Simulation summary

formula  case  functional  remark  average polar displacement of Ta along a [Å]  average b-axis polar displacement of tantalum atoms [Å]  average polar shift of Ta in the c direction [Å]
perovskite-type KTaO<sub>3</sub> in which niobium replaces 4 of the tantalum atoms in 8 formula units  stress-free SQS, single configuration, sp. gr. Cc, pseudocubic c ≥ b ≥ a  DFT (PBEsol)  not checked against measurements; includes local shifts around the defects  0.046  0.048  0.048